According to r²SCAN+rVV10, AuMgS4ScSi (P1) has an energy above the convex hull of competing phases of 77 meV per atom and a DOS at the Fermi level of 0.05 per eV per atom.
According to r²SCAN, Cu2Cd2O5 (R-3m) has a heat of formation of -0.82 eV atom⁻¹.
According to r²SCAN+rVV10, ScC6N9 (R32) (no spin) has a heat of formation of 0.01 eV atom⁻¹.
According to r²SCAN, GdCo2Ga2 intermetallic (I4/mmm) has a mass density of 8.46 g cm⁻³, an energy above the convex hull of competing phases of 122 meV per atom, an atomisation energy per atom of 4.15 eV atom⁻¹ and a DOS at the Fermi level of 0.51 per eV per atom.
According to r²SCAN+U, AlFeMo2Na2O10 (P-6m2) has a shear modulus of 29 GPa and a Young's modulus of 76 GPa.
According to r²SCAN, Al2WO6 (aluminum tungsten oxide) (P2_1/c) (non-spin-polarized) has an atomic volume of 10.2 Å^3/atom.
At the PET-OMat, harmonic, on a structure that the potential relaxed and DFT didn't level, Er2Al3N5 (Pmn21) shows a frequency of the softest zone-centre optic mode with a machine-learning interatomic potential (negative when imaginary) of 24 cm⁻¹, a highest Γ-point phonon frequency without LO-TO splitting (machine-learning potential) of 848 cm⁻¹, a lowest cell-doubling zone-boundary phonon frequency (MLIP, imaginary modes shown as negative) of 10 cm⁻¹, a most negative phonon frequency (MLIP, 0 if no imaginary modes) of 0 cm⁻¹, an upper limit of the phonon spectrum predicted by an ML potential of 848 cm⁻¹ and an average vibrational frequency calculated with a machine-learned force field of 407 cm⁻¹.
At the r²SCAN level, Mg2W3Si4 (P21/c) shows a heat of formation of -0.13 eV atom⁻¹.
At the HSE level, Zn3Fe2Ga4Te12 (zinc iron gallium telluride) (I-42m) shows a theoretical band-gap energy of 1.21 eV.
At the GGA-PBEsol level, a (010)-oriented surface of Ti4O (titanium oxide) (Cmce) shows an electron work function of 3.73 eV.
According to r²SCAN+U+rVV10, Nb2VO7 (niobium vanadium oxide) (Pnna) (remark: the magnetic order is undecided) has a maximum local magnetic moment of 0.79 μB, a volume magnetization μ0M of 0.10 T and an energy of the lowest non-ferromagnetic order relative to the ferromagnetic state of 0.0 meV per magnetic atom.
At the r²SCAN level, LuIn3O6 (lutetium indium oxide) (P2_1/c) (non-spin-polarized) shows a mass density of 7.98 g cm⁻³ and an atomisation energy per atom of 5.14 eV atom⁻¹.